r2SCAN+rVV10 gives tetragonal Ba<sub>2</sub>H<sub>2</sub>Te [#139] a total magnetic moment per atom of 0.0 μ_B/atom. r2SCAN gives tetragonal strontium iridium beryllium boride SrIr<sub>2</sub>BeB [#107] a total magnetic moment per atom of 0.0 μ_B/atom. r2SCAN+U predicts that LiLa2FeO6 [I-42m] (remark: the magnetic order is undecided) has a total magnetic moment per atom of 0.3 μ_B/atom. HSE06 predicts that orthorhombic barium palladium tin oxide Ba<sub>4</sub>Pd<sub>2</sub>SnO<sub>8</sub> [#71] has a total magnetic moment per atom of 0.0 μ_B/atom. r2SCAN gives rhombohedral Mo<sub>6</sub>CTe<sub>8</sub> [#148] a total magnetic moment per atom of 0.0 μ_B/atom. r2SCAN+rVV10 predicts that monoclinic Bi<sub>3</sub>Na<sub>2</sub>RbTe<sub>3</sub>S<sub>3</sub> [#12] has a total magnetic moment per atom of 0.0 μ_B/atom. r2SCAN+U gives triclinic NiBaP<sub>2</sub>O<sub>7</sub> [#2] a total magnetic moment per atom of 0.0 μ_B/atom. r2SCAN predicts that tetragonal actinium palladium silicide AcPd<sub>5</sub>Si [#123] has a total magnetic moment per atom of 0.0 μ_B/atom. r2SCAN gives trigonal Al<sub>2</sub>Ir<sub>3</sub>Ru<sub>2</sub>ZrHf<sub>2</sub>LiSi [#156] a total magnetic moment per atom of 0.0 μ_B/atom. r2SCAN gives tetragonal TiCuLaBaO<sub>6</sub> [#123] a total magnetic moment per atom of 0.0 μ_B/atom. r2SCAN predicts that rhombohedral calcium scandium indium sulfide Ca<sub>3</sub>Sc<sub>8</sub>In<sub>3</sub>S<sub>16</sub> [#166] has a total magnetic moment per atom of 0.0 μ_B/atom. r2SCAN predicts that cubic barium silver rhenium oxide Ba<sub>2</sub>AgReO<sub>6</sub> [#225] has a total magnetic moment per atom of 0.0 μ_B/atom. r2SCAN+rVV10 gives monoclinic Hf<sub>16</sub>CsSi<sub>16</sub>Sb<sub>8</sub>Te<sub>8</sub> [#12] a total magnetic moment per atom of 0.0 μ_B/atom. HSE06 predicts that trigonal Ti<sub>4</sub>Rb<sub>5</sub>O<sub>6</sub>F<sub>9</sub> [#164] has a total magnetic moment per atom of 0.0 μ_B/atom. r2SCAN+rVV10 gives Ra2CdO3 [Cmc21] a total magnetic moment per atom of 0.0 μ_B/atom. r2SCAN gives FeCu2Al7 [P4/mnc] a total magnetic moment per atom of 0.0 μ_B/atom. r2SCAN+rVV10 gives triclinic tin niobium oxide Sn<sub>2</sub>Nb<sub>2</sub>O<sub>7</sub> [#2] a total magnetic moment per atom of 0.0 μ_B/atom. HSEsol gives monoclinic SnZn<sub>14</sub>Cd<sub>6</sub>Mg<sub>14</sub>Se<sub>35</sub> [#8] a total magnetic moment per atom of 0.0 μ_B/atom. r2SCAN+U+rVV10 predicts that Mn13Si2I24 [P-3] (remark: the magnetic order is undecided) has a total magnetic moment per atom of 1.5 μ_B/atom. r2SCAN predicts that NaNb9C6S6 [P31m] has a total magnetic moment per atom of 0.0 μ_B/atom. r2SCAN+rVV10 gives tetragonal potassium tantalum nickel arsenide K<sub>2</sub>TaNiAs<sub>2</sub> [#115] a total magnetic moment per atom of 0.0 μ_B/atom. r2SCAN predicts that rhombohedral scandium tungsten nitride Sc<sub>6</sub>WN<sub>8</sub> [#166] has a total magnetic moment per atom of 0.0 μ_B/atom. r2SCAN predicts that orthorhombic cobalt arsenide Co<sub>3</sub>As [#63] (remark: the magnetic order is undecided) has a total magnetic moment per atom of 0.0 μ_B/atom. r2SCAN predicts that monoclinic CuLiP<sub>2</sub>O<sub>6</sub> [#15] has a total magnetic moment per atom of 0.0 μ_B/atom.